Calculated properties

We ran the study of doping limits (r2SCAN+rVV10, against HSE06's band edges) on In2GeS (space group I-42d, No. 122) and found that its n-type doping limit below the conduction-band bottom is -0.64 eV and its p-type doping limit above the valence-band top is 0.41 eV. We ran r2SCAN on the (101) Ca2Ga3 surface (space group Fdd2, No. 43) and found that its surface energy is 0.89 J/m2. When a neutral oxygen vacancy in Ba2MnB6O12 (space group R-3, No. 148) is calculated with r2SCAN, the change of the net moment by a vacancy is 0.00 μB. We ran r2SCAN with independent particles and HSE06's gap, where absorption reaches 1 per μm on ZrP2O7 (space group Pnnm, No. 58) (gap: HSE06, wavelength: 589, thickness: 500) (remark: 0.45 eV above the gap) and found that its photon energy at which absorption reaches 1 per μm is 6.56 eV. When Bi2SnSe4 (space group R-3m, No. 166) is calculated with HSE06+D3, the calculated least direct gap is 0.52 eV, the calculated band gap with spin-orbit coupling is 0.07 eV, the density is 7.49 g/cm³ and the energy above competing phases is 10 meV/atom. When AsSe (space group Pbcn, No. 60) is calculated with HSE06, the calculated least direct gap is 0.75 eV. We ran r2SCAN+rVV10 on Cs2LiGaP2 (space group Ibam, No. 72) and found that its net magnetic moment is 0.00 μB/atom. We ran r2SCAN+rVV10, against HSE06's band edges on the palladium interstitial in tetradymite-type Bi2Te2Se (space group R-3m, No. 166) and found that its defect's donor level, below the conduction-band bottom is 0.54 eV and its defect's deepest level, from the nearer band edge is 0.16 eV.